Simulation summary

Formula  Symmetry  System  Theory  Result
Be2Zn3Te5  C2  -  HSE06 hybrid DFT  magnetic moment per atom 0.00 Bohr magnetons per atom
Ag2Cu2Ga6O9  P21/m  wavelength: 633, thickness: 10  r2SCAN meta-GGA  ΔR between polarizations at 633 nm 22 points; mean absorption cross section per unit volume of a small sphere in water at wavelengths from 400 to 700 nm 28.7 μm² per μm³; mean absorption cross section per unit volume of a small sphere in water at wavelengths from 700 to 1350 nm 27.8 μm² per μm³; average interband ε_2 from 800 to 2500 nm 8.2
Tl2SiSe3  P-1  -  r²SCAN+rVV10  static dielectric constant ε_0 19.4
Sn2AsSe  R-3m  -  r2SCAN meta-GGA  mass per unit volume 6.44 g cm⁻³; E_hull (compound itself excluded from the hull) 72 meV per atom; E_coh per atom 3.17 eV per atom; N(E_F) 0.53 per eV per atom
BePtSi  F-43m  -  r2SCAN meta-GGA  width of the photon-energy range with indefinite permittivity 0.00 eV; chroma C* 15; CIELAB lightness 94; redness (a*) -4; CIE b* 14; lowest of the three principal plasma energies 8.64 eV
Y2CaSe4  P2/m  -  HSE06 hybrid DFT  computed E_g (direct) 1.93 eV
SnNb6Sb  Pm-3  -  r²SCAN with the coupling to phonons  γ (r2SCAN) 69.24 mJ/(mol K²)
Na2B2O5H2  C2  -  r2SCAN meta-GGA  magnetic moment per atom 0.00 Bohr magnetons per atom
Sn8BePd7Hf8  F-43m  -  r2SCAN meta-GGA  magnetic moment per atom 0.00 Bohr magnetons per atom
La2H5  R-3m  -  r²SCAN+rVV10  net transport spin polarization along the majority-spin direction 0.0 %; root-mean-square band velocity at E_F 4.28 10⁵ m/s; minimum plasma frequency over all directions 1.26 eV; resistivity × mean free path (ρλ) 48.7 10⁻¹⁶ Ω m²; (ρλ)_min (best transport axis) 37.0 10⁻¹⁶ Ω m²; resistivity times electron mean free path along the axis where the product is largest 131.2 10⁻¹⁶ Ω m²
InOBr  Pmmn  -  r²SCAN+rVV10  E_f -1.51 eV per atom
PdCa4As2  Cmmm  -  r²SCAN+rVV10  magnetic moment per atom 0.00 Bohr magnetons per atom